compound & symmetry & case & method & remark & result & experiment \\
\hline
PdSSe & Pca2$_1$ & Vac$_\text{Pd}^{0}$ center, simulation box of 24 atoms & rev-vdW-DF2 & - & average outward relaxation of the first-neighbor shell around the defect 0.050 Å; maximum host-atom displacement Δr$_{max}$ 0.216 Å & - \\
Mo$_3$S$_3$Te$_5$W & Cm & Vac$_\text{Mo}^{0}$ center (site 1 of 3), 24-atom cell, chemical potentials of the pure elements & rev-vdW-DF2 & doubtful: it includes the strain energy of another functional's geometry & formation energy 3.44 eV & - \\
CoNiSi$_3$V & R3m & - & PBEsol & - & average volume per atom 12.9 Å^3/atom & - \\
Bi$_5$Sb$_3$Se$_3$Te$_3$ & Cm & - & PET-OMAD-S+D3(BJ) (machine-learned potential) & - & compression modulus 50 GPa & - \\
Pb$_3$SeTe$_2$ & P$\bar{3}$m1 & (10$\bar{1}$0) surface plane, 3.9 Å thick layer & PBEsol & - & average nearest-neighbor distance 2.899 Å; slab thickness between the outermost nuclei 2.297 Å; shortest interatomic contact 2.841 Å & - \\
Pb$_2$Se$_2$SnTe & I4/mmm & - & PBE & doubtful: it includes the strain energy of another functional's geometry & ΔE$_f$ -0.42 eV per atom & - \\
arsenic(III) oxide (As$_2$O$_3$) & Fdd2 & 2D form, number of layers: 3 & r2SCAN+D3(BJ) & - & theoretical minimum direct energy gap 4.041 eV & bulk As2O3 (monoclinic, P21/c): band gap = 4.0 eV \\
Cl$_6$LuY & C2 & - & PBE & doubtful: it includes the strain energy of another functional's geometry & ΔE$_f$ -2.42 eV per atom & - \\
NiCuAl & P3m1 & (11-20) surface, 4.0 Å film & PBEsol & - & vacuum work function 4.49 eV & - \\
CHfN$_3$Ti$_3$ & R3m & - & PET-OMat-S (machine-learned potential) & - & softest optical mode frequency at q = 0 (negative if unstable) 114.0 1/cm & - \\
O$_6$PbSnTiZr & Imm2 & - & PBEsol & - & average volume per atom 13.4 Å^3/atom & - \\
Pb5S4Se & C2/m & neutral S-on-Pb antisite (next to 4 S and 2 Se), 30-atom cell, from the pure elements & PBE & doubtful & formation energy 2.32 eV & - \\
Ge$_4$Si$_3$Sn & R3m & As$_\text{Ge}$ center (site 2 of 4), 6.25% As-doped & LDA & - & unit-cell parameter a 3.997 Å; c-axis lattice parameter 39.08 Å; ⟨d⟩ from the doped site to its 4 NNs 2.525 Å; relative change in mean atomic volume 0.292 % & - \\
W4Mo & C2/m & (100) surface, 19.3 Å film & PBEsol & - & vacuum work function 4.39 eV & - \\
monoclinic zirconium dioxide & P2$_1$/c & (010) surface plane, 10.4 Å thick layer & rigid-ion Morse (force field) & - & surface energy γ 3.87 J/m2 & ZrO2 (monoclinic, P21/c): mean surface energy = 2.9 J/m² (surface enthalpy, hydrated surface, averaged over facets, calorimetry on nanoparticles) \\
CrB-type GeY & - & (010) surface plane, 16.1 Å thick layer & PW91 & - & density of electronic states g(E) within roughly 0.2 eV on either side of the Fermi level 0.579 states/eV per atom & - \\